Calculated properties

rhombohedral CuScSeTe (R3m), -3% uniaxial strain along [11-20] by r2SCAN meta-GGA -> strain energy per atom 3.692 meV atom⁻¹, uniaxial stress (+ tensile, − compressive) -1.427 GPa
orthorhombic Nb₁₁Ru (Immm), +3% uniaxial strain along [010] by MACE-MPA-0 (machine-learned potential) -> strain energy per atom 11.23 meV atom⁻¹, uniaxial stress (+ tensile, − compressive) 6.655 GPa